{"formula": "SrCuMgF6", "sg": "P-31c", "xc": "HSE06", "largest sphere-integrated Cu moment magnitude [μB]": 0.83}
{"formula": "Ba3LaAl2O8", "sg": "P2/c", "xc": "HSE06", "largest sphere-integrated O moment magnitude [μB]": 0.42}
{"formula": "KCoScF6", "sg": "P312", "xc": "HSE06", "largest sphere-integrated Co moment magnitude [μB]": 2.66}
{"formula": "Yb2NiIrO6", "sg": "C2/m", "xc": "HSE06", "largest sphere-integrated Ni moment magnitude [μB]": 1.67, "largest sphere-integrated Yb moment magnitude [μB]": 0.98, "largest sphere-integrated Ir moment magnitude [μB]": 0.48}
{"formula": "Ag2UBr6", "sg": "R-3", "xc": "HSE06", "largest sphere-integrated U moment magnitude [μB]": 1.95}
{"formula": "Cs2Cd2F7", "sg": "C2/m", "xc": "HSE06", "largest sphere-integrated F moment magnitude [μB]": 0.19, "largest sphere-integrated Cd moment magnitude [μB]": 0.11}
{"formula": "Na2GaCrO4", "sg": "P2/m", "xc": "HSE06", "largest sphere-integrated Cr moment magnitude [μB]": 2.49}
{"formula": "Sr2La2MgMnO8", "sg": "P4/mmm", "xc": "HSE06", "largest sphere-integrated Mn moment magnitude [μB]": 2.62}